DFT results

unsupported (010) nanosheet comprising 6 cationic layers of orthorhombic Pca21-ZrO2, bulk P along [001], 1 surface oxygen per face per 27 Å² cell replaced, each by 2 chlorine atoms
functional: LDA on r2SCAN+rVV10 geometries
remark: not checked against measurements
surface formation energy (mean of both faces, relative to the crystal and free HCl and H2O at 0 K): 0.9 J/m²
relative energy ΔE with the bulk m-phase (P21/c) and isolated HCl and H2O at 0 K as reference states: 280.3 meV per cation
parent-crystal ΔE vs. bulk monoclinic (P21/c): 40.1 meV per cation
reaction energy ΔEr of the pristine film with HCl, releasing H2O, per O replaced by 2 Cl (negative if favourable): -1.787 eV
absolute vacuum-level difference between the two surfaces: 0.00 eV

unsupported (100) nanosheet comprising 4 cationic layers of orthorhombic Pca21-HfO2, bulk P along [001], 2 surface oxygen per face per 25 Å² cell replaced, each by 2 fluorine atoms
functional: LDA on r2SCAN+rVV10 geometries
remark: not checked against measurements
surface formation energy (mean of both faces, relative to the crystal and free HF and H2O at 0 K): -1.1 J/m²
relative energy ΔE with the bulk m-phase (P21/c) and isolated HF and H2O at 0 K as reference states: -403.1 meV per cation
parent-crystal ΔE vs. bulk monoclinic (P21/c): 48.6 meV per cation
reaction energy ΔEr of the pristine film with HF, releasing H2O, per O replaced by 2 F (negative if favourable): -2.386 eV
absolute vacuum-level difference between the two surfaces: 0.00 eV

unsupported 10-cation-layer Hf0.5Zr0.5O2 (101) slab cleaved from the tetragonal P42/nmc phase, pristine surface, alternating planes of hafnium and zirconium, indexed using lattice parameters 3.6, 3.6 and 5.2 Å
functional: LDA on r2SCAN+rVV10 geometries
remark: not checked against measurements
surface formation energy (mean of both faces): 1.4 J/m²
ΔE vs. bulk monoclinic (P21/c): 287.6 meV per cation
parent-crystal ΔE vs. bulk monoclinic (P21/c): 84.7 meV per cation
absolute vacuum-level difference between the two surfaces: 0.00 eV

(001)-cut slab of alpha-PbO2-type TiO2 (Pbcn) with 5 cationic layers and vacuum on both sides, indices in the a, b, c = 4.5, 5.5, 4.9 Å setting, adsorbate-free
functional: PBEsol on r2SCAN+rVV10 geometries
remark: not checked against measurements
surface formation energy (mean of both faces): 1.2 J/m²
absolute vacuum-level difference between the two surfaces: 0.00 eV